Computed values

compound & space group & functional & result \\
\hline
K2AuSbCl6 & P1 & HSE06 hybrid DFT & calculated least direct gap 3.95 eV; calculated band gap with spin-orbit coupling 3.64 eV; calculated least direct gap with spin-orbit coupling 3.85 eV \\
Ag$_{3}$In(AsO$_{4}$)$_{2}$ & C2/m & HSE06 hybrid DFT & calculated least direct gap 2.23 eV; calculated band gap with spin-orbit coupling 2.00 eV \\
RbOsH2Br8 & P-1 & HSE06 hybrid DFT & calculated least direct gap 1.61 eV \\
SrCd$_{3}$Cl$_{8}$ & R-3m & HSE06 hybrid DFT & calculated least direct gap 4.82 eV; calculated band gap with spin-orbit coupling 4.81 eV \\
Rb$_{2}$CmO$_{3}$ & C2/m & HSE06 hybrid DFT & calculated least direct gap 0.53 eV \\
La$_{3}$O$_{4}$At & P4/mmm & HSE06 hybrid DFT & calculated least direct gap 3.93 eV; calculated band gap with spin-orbit coupling 3.08 eV; calculated least direct gap with spin-orbit coupling 3.12 eV \\
KBrCl$_{6}$ & C2/m & HSE06 hybrid DFT & calculated least direct gap 3.20 eV; calculated band gap with spin-orbit coupling 3.14 eV \\
Sr$_{5}$Se$_{7}$ & P-1 & HSE06 hybrid DFT & calculated least direct gap 2.60 eV; calculated band gap with spin-orbit coupling 2.47 eV \\